DFT (r2SCAN) gives Zr5Mo in P4/mmm an absorption of a small sphere in water (400 to 700 nm) of 15 μm²/μm³ and an absorption of a small sphere in water (700 to 1350 nm) of 4.7 μm²/μm³. DFT (r2SCAN) gives BaPt3Ge3 in Pm-3n an electrons per atom (filled shells, Ba 5p) of 6.0, a band centre from the Fermi level (filled shells, Ba 5p) of -13.92 eV, an electrons per atom (filled shells, Pt 5d) of 9.0, a band centre from the Fermi level (filled shells, Pt 5d) of -3.80 eV, an electrons per atom (filled shells, Ge 4s) of 1.6 and a band centre from the Fermi level (filled shells, Ge 4s) of -9.09 eV. r²SCAN+rVV10 predicts that MgInSb in Pnma has a shear modulus of 20.4 GPa, a Young's modulus of 51.6 GPa, a Poisson ratio of 0.26, a density of 5.20 g/cm³, a hydrostatic bulk modulus of 36.3 GPa and a universal anisotropy index of 0.50. r²SCAN+U+rVV10 predicts that Tl$_{2}$MgMnBr$_{6}$ in P2$_{1}$/c has a sizes of spin moments (with spin-orbit coupling, Mn) of 4.55 μB. DFT (r2SCAN) predicts that Ni$_{2}$AlGe$_{3}$ in C222$_{1}$ (remark: metallic, and in good metals electrons carry most of the heat) has a bulk over shear modulus of 1.61, a longitudinal sound speed of 5.90 km/s, a transverse sound speed of 3.44 km/s, a mean sound speed of 3.81 km/s, a Debye temperature of 468 K and a minimum lattice thermal conductivity of 1.2 W/(m K). DFT (r2SCAN) predicts that Na3PdAs3 in C2/m has a mean Bader basin volume (Na) of 9.5 Å³, a mean Bader basin volume (Pd) of 23.6 Å³ and a mean Bader basin volume (As) of 31.9 Å³. DFT (r2SCAN) predicts that YThAl$_{6}$ in P$\bar{6}$m2 has an interband ε2 (0.5 eV) of 55, an interband ε2 (0.75 eV) of 49, an interband ε2 (1 eV) of 51, an interband ε2 (1.25 eV) of 57, an interband ε2 (1.5 eV) of 42 and an interband ε2 (2 eV) of 39. r²SCAN+rVV10 gives CsKNpS$_{3}$ in C2/c a net moment of 0.50 μB/atom. DFT (r2SCAN) gives RbCO$_{2}$N$_{5}$ in Cc a mean Bader charge (Rb) of 0.91 e, a mean Bader charge (C) of 1.43 e, a mean Bader charge (O) of -0.50 e and a mean Bader charge (N) of -0.27 e. r²SCAN+rVV10 gives SrAg$_{2}$SnSe$_{2}$S$_{2}$ in C2 a nearest neighbours (Sn–S) of 2.41 Å, a nearest neighbours (Ag–S) of 2.48 Å, a nearest neighbours (Sn–Se) of 2.53 Å and a nearest neighbours (Sr–Se) of 3.25 Å. r²SCAN+U gives LiWP$_{2}$O$_{7}$ in P2$_{1}$ a field gradient Vzz (Li) of 0.139 ×10²¹ V/m², a field gradient's asymmetry (Li) of 0.89, a quadrupole coupling size (Li) of 0.134 MHz, a highest NQR line (Li) of 0.076 MHz, a field gradient Vzz (W) of 4.66 ×10²¹ V/m² and a field gradient's asymmetry (W) of 0.84. DFT (r2SCAN) gives Zr3FeIr2ZnAl2 in Amm2 a volume of 16.8 Å³/atom.